DFT results

Calculations on W4Mn (I4/m) with r2SCAN + spin-orbit coupling yield an orbital contribution to the W magnetic moment with spins oriented along the c axis of -0.004 μB and a μ_orb of W (spins ∥ a) of 0.001 μB. Calculations on Ni6MnGe (P4/mmm) with r2SCAN + spin-orbit coupling yield an orbital contribution to the Mn magnetic moment with spins oriented along the c axis of 0.014 μB and a μ_orb of Mn (spins ∥ a) of 0.015 μB. Calculations on Ti3Te4 (C2/m) with DFT (r2SCAN) yield a mean atomic volume of 25.5 Å³ per atom. Calculations on a random alloy of Cu2GeSe1.467S1.533 (Imm2) with hybrid DFT (HSE06) yield an energy gap Eg from the VBM to the CB valley at k ≈ (0, 1, 0.27) of 0.36 eV. With r2SCAN with HSE06 band edges, we obtain for niobium incorporated on the zirconium sublattice in ZrSrF6 (Cmme) (in the growth that favours it most) a formation energy (charge +1, Fermi level at VBM) of -5.36 eV, a formation energy (charge 0, Fermi level at VBM) of 0.42 eV and a formation energy (charge -1, Fermi level at VBM) of 7.58 eV. With DFT (r2SCAN), we obtain for CdAg2SiSe2S2 (C2) an rms displacement of Si along the a axis at 298 K of 0.108 Å, an rms displacement u_rms of Si along [010] at T = 298 K of 0.103 Å, an rms displacement of Si along c at 298 K of 0.103 Å, an rms displacement of Se along the a axis at 298 K of 0.137 Å, an rms displacement u_rms of Se along [010] at T = 298 K of 0.146 Å and an rms displacement of Se along c at 298 K of 0.143 Å. With DFT (r2SCAN), we obtain for IrOsRbP2 (I-4m2) a principal component of the electric field gradient at the osmium site of 18.3 ×10²¹ V/m² and a quadrupole asymmetry parameter for osmium of 0.00. With r2SCAN+rVV10, we obtain for Bi2Au2Ca3 (Cmmm) a principal component of the electric field gradient at the gold site of 35.2 ×10²¹ V/m², a quadrupole asymmetry parameter for gold of 0.27, a magnitude of the Au quadrupole coupling constant of 465 MHz and a highest NQR transition frequency for Au of 235 MHz. With r2SCAN+rVV10, we obtain for Si2N2O(100) (Cmc2_1) covered by Pd2Si(11-21) (P-62m) a dipole-induced potential shift at the interface of -0.29 eV. With r2SCAN + spin-orbit coupling, we obtain for AgPd6Cr (P4/mmm) an anisotropy constant K of -0.55 MJ/m³ and an E_MCA of -0.41 meV per magnetic atom. With r2SCAN + spin-orbit coupling, we obtain for CaMn4Ga8 (I4/mmm) a Mn orbital moment for magnetization along [0 −0.03 1] of 0.012 μB and a μ_orb of Mn (spins ∥ a) of 0.014 μB. Calculations on Fe2As3Se (Pm) with r2SCAN + spin-orbit coupling yield an anisotropy constant K of 0.080 MJ/m³ and an E_MCA of 0.024 meV per magnetic atom. Calculations on recoil-free γ-ray resonance absorption by gold-197 in Au2Nb3 (I4/mmm) with DFT (r2SCAN) yield a gold quadrupole splitting Δ of -2.13 mm/s, a principal component of the electric field gradient at the gold site of -20.1 ×10²¹ V/m² and a quadrupole asymmetry parameter for gold of 0.00. Calculations on LiTlNpS3 (Cmcm) with DFT (r2SCAN) yield a net magnetization of 0.00 μB/atom. With DFT (r2SCAN), we obtain for Zn4Ni5Fe (P4/mmm) an AU of 2.6. Calculations on N on Se's site in Cu6Zn3Sn3Se4S8 (Cm) (site 2a at 0.22 0 0.42) with DD-RSH-CAM yield a trap level Et − Ev (0/1-) of 0.89 eV and a trap depth Ec − Et (0/1-) of 0.33 eV. With DFT (r2SCAN), we obtain for PtYSi2 (Immm) a principal component of the electric field gradient at the platinum site of -6.04 ×10²¹ V/m² and a quadrupole asymmetry parameter for platinum of 0.67. Calculations on GaAuMn4C2 (P-6m2) with DFT (r2SCAN) yield a principal component of the electric field gradient at the gold site of -17.3 ×10²¹ V/m², a quadrupole asymmetry parameter for gold of 0.00, a magnitude of the Au quadrupole coupling constant of 229 MHz and a highest NQR transition frequency for Au of 115 MHz. With DFT (r2SCAN), we obtain for recoil-free γ-ray resonance absorption by gold-197 in HgAu2Rb8O (P-1) a gold quadrupole splitting Δ of -1.46 mm/s, a principal component of the electric field gradient at the gold site of -13.6 ×10²¹ V/m² and a quadrupole asymmetry parameter for gold of 0.24. Calculations on holes in AlInTeO6 (P-31c) with HSE06 + spin-orbit coupling (remark: The holes are so heavy that they may hop rather than move in bands, which the calculation assumes) yield a S at carrier concentration 1e+18 cm⁻³ and T = 300 K of 830 uV/K, a S at carrier concentration 1e+19 cm⁻³ and T = 300 K of 632 uV/K, a S at carrier concentration 1e+20 cm⁻³ and T = 300 K of 434 uV/K and a S at carrier concentration 1e+21 cm⁻³ and T = 300 K of 238 uV/K. With HSE06 + spin-orbit coupling, we obtain for electrons in TaSe3 (P21/m) a S at carrier concentration 1e+21 cm⁻³ and T = 300 K of -4 uV/K. Calculations on ZnAuSr6 (I4/mmm) with DFT (r2SCAN) yield an electronic density of states at the Fermi level N(EF) of 0.59 per eV per atom. Calculations on P-43m Cu3VSe4(110) on Fm-3m NaI(110) with r2SCAN+rVV10 yield an ideal work of separation (W_sep) of 0.44 J/m2. With r2SCAN + spin-orbit coupling, we obtain for VGaO3 (P2_1/m) a V orbital moment for magnetization along [1 0 0.02] of -0.035 μB and a V orbital moment for magnetization along [−0.14 1 −0.61] of -0.024 μB. With DFT (r2SCAN), we obtain for ZnAuSc (P-6m2) a principal component of the electric field gradient at the gold site of 36.7 ×10²¹ V/m² and a quadrupole asymmetry parameter for gold of 0.00. With DFT (r2SCAN), we obtain for RhFeSc2 (P4/mmm) a Curie point of 877 K, a T_MFA of 1130 K, a paramagnetic Curie–Weiss temperature of 1130 K, a bandwidth of the spin-wave dispersion of 647 meV, a magnon stiffness of 1620 meV Å² and an exchange stiffness of 15 pJ/m. With r2SCAN+rVV10, we obtain for C16H13AuCl4N2 (Pc) a principal component of the electric field gradient at the gold site of -1.20 ×10²¹ V/m², a quadrupole asymmetry parameter for gold of 0.52, a magnitude of the Au quadrupole coupling constant of 15.9 MHz and a highest NQR transition frequency for Au of 8.31 MHz. Calculations on Al2Zn2Ag5 (P-1) with DFT (r2SCAN) yield an elastic stiffness C46 of -1.1 GPa. Calculations on recoil-free γ-ray resonance absorption by gold-197 in Au2Ni3Ba (P6/mmm) with DFT (r2SCAN) yield a gold quadrupole splitting Δ of -3.96 mm/s, a principal component of the electric field gradient at the gold site of -37.4 ×10²¹ V/m² and a quadrupole asymmetry parameter for gold of 0.00. With r2SCAN+rVV10 with HSE06 band edges, we obtain for P21/c SrNb2O6(010) on Fm-3m PbTe(110) (remark: this method missed its lab check) a CBM of SrNb2O6 relative to PbTe of 0.84 eV. With DFT (r2SCAN), we obtain for AgY4Se3 (Cmmm) a position of the lowest plasmon resonance of 12.50 eV. Calculations on Pd3CrTi4 (P4/mmm) with r2SCAN + spin-orbit coupling yield a μ_orb of Cr (spins ∥ a) of -0.009 μB.